TaNS (C2/m) by r²SCAN+D3(BJ)-ATM -> lowest zone-centre optic mode frequency (negative when imaginary) 21.76 cm⁻¹, ⟨ε∞⟩ 7.364, directionally averaged long-wavelength refractive index 2.714
AlTlP2 (I-42d) by HSE03 -> calculated bandgap energy 1.55 eV
SnRuMg₂ (P6₃/mmc) by HSE06 -> DOS within ~0.2 eV of EF 0.477 states/eV per atom
Cs2Rb2HFBr2 (P2/m) by LDA -> formation energy per atom -1.71 eV/atom
Cu₄BP (P4/mmm), same cell size and shape as Ni₄BP by mBEEF -> calculated bandgap energy 0.00 eV
AlAsO4 (I-4), on the lattice of AlPO4 by PBEsol -> C33 43.56 GPa, C44 14.71 GPa, Poisson's ratio (Hill) 0.231, vL (polycrystal) 3.983 km s⁻¹, transverse elastic wave velocity in the polycrystal 2.357 km s⁻¹, elastic Debye temperature θD 309.9 K
Co₂Fe₃Zr (Imm2) by EAM (force field) -> elastic Debye temperature θD 445.3 K
PbHgF₆ (R3̄) by LDA (remark: doubtful: it includes the strain energy of another functional's geometry) -> formation energy per atom -1.88 eV/atom
ZnMgO₂ (P4/mmm), 10 GPa by r²SCAN -> average volume per atom 9.1 Å³ per atom
CaB₂HfO₆ (R3̄c), -3.6% equibiaxial strain in (0001), other strain components zero by rev-vdW-DF2 -> calculated bandgap energy 5.14 eV
PbMg₂SiPAs₃ (P1) by TASK -> electron band mass 0.37 mₑ
Cu₂LaGeSi (I4mm) by PBEsol -> DOS within ~0.2 eV of EF 0.283 states/eV per atom, Hill-averaged shear modulus GH 66.32 GPa, VRH-averaged elastic modulus E 166.3 GPa, C11 201.0 GPa, C12 50.74 GPa, C13 85.08 GPa
NiAl4Si (P4/mmm) by HSE06 -> lowest zone-centre optic mode frequency (negative when imaginary) 173.9 cm⁻¹
GeSi₃ (Cmme) by r²SCAN -> unit cell dimension a 3.880 Å, unit cell dimension b 9.457 Å, cell parameter along the c axis 9.559 Å, density ρ 2.971 g/cm^3, average nearest-neighbour interatomic distance 2.367 Å, average bond length from Si to its 4 closest atoms 2.373 Å
MgSe (Cmc2₁) by PBEsol -> Hill-averaged shear modulus GH 14.60 GPa, VRH-averaged elastic modulus E 39.76 GPa, highest Γ-point phonon frequency of the simulation cell 311.0 cm⁻¹, Poisson's ratio (Hill) 0.362, vL (polycrystal) 4.535 km s⁻¹, transverse elastic wave velocity in the polycrystal 2.110 km s⁻¹
Hg₄SSe₂Te (I4̄2m) by PBEsol -> K0 51 GPa
Al₃Ga₄PAs₆ (R3m) by DD-r²SCANH -> calculated Eg^dir 1.880 eV
InZrSc₂ (Pmm2) by PET-OMat-S (machine-learned potential) -> lowest zone-centre optic mode frequency (negative when imaginary) 86.34 cm⁻¹
In₄NP₂As (R3m), 6 GPa by r²SCAN -> DOS within ~0.2 eV of EF 0.063 states/eV per atom
RuCo₂Ta (P4/mmm) by RPA@r²SCAN -> mixing energy relative to TaCo₃ and TaRu₃ in the Pm3̄m structure -9.683 meV/atom
AlGa₂P₂As (I4̄m2) by optB88-vdW -> calculated bandgap energy 1.23 eV
SnTi₄MgC₂ (P6̄m2) by r²SCAN -> formation energy per atom -0.71 eV/atom
D019 Ir₃Mo by TPSS -> calculated bandgap energy 0.00 eV
NbSiP (P4/nmm) by PBEsol (remark: without LO-TO splitting) -> ω_max(Γ) 473 cm⁻¹
MgScCu2 (P63/mmc), on the lattice of MgLaCu2 by HSE06 -> DOS within ~0.2 eV of EF 0.603 states/eV per atom
Bi₂CdTe₂Se₂ (C2) by PBEsol -> K0 37 GPa
WTaAl2 (Cmmm) by PBEsol -> formation energy per atom -0.06 eV/atom
CdZn₂Ge₃As₆ (C2) by r²SCAN (remark: without LO-TO splitting) -> ω_max(Γ) 279 cm⁻¹
Zn₃Cd₂S₂Te₃ (R3m), under biaxial strain of +2.4% in the (0001) plane by r²SCAN (remark: without LO-TO splitting) -> ω_max(Γ) 308 cm⁻¹
VSi (P2₁3) by r²SCAN -> electron-phonon resistivity at 300 K 29.0 μΩ-cm
hexagonal delafossite CuScO₂, under uniaxial strain of +2% in the [0001] direction, other dimensions fixed by PBEsol (remark: without LO-TO splitting) -> ω_max(Γ) 699 cm⁻¹
CuRuTi₄ (P4/mmm), same cell size and shape as Ti₄RuAg by r²SCAN -> average nearest-neighbour interatomic distance 2.729 Å, average Cu-site bond length (12 nearest neighbors) 2.873 Å